Computed values

monoclinic HfO2 [P21/c], C on O's site, charge +4, at a 3-fold site of O, C1 symmetry, local vibrational mode: the 3rd highest of 3; r²SCAN (remark: its lab check passed, but had no case like this; may lie within the host's longitudinal optical band); Δω_harm (¹²C→¹³C at defect C) -4.4 1/cm